Simulation summary

We ran r2SCAN meta-GGA on ZrCuSi [#194] and found that its volume is 15.8 Å³/atom.
When InAlTe3 [#9] is calculated with HSE06 hybrid DFT, the calculated E_g is 1.61 eV.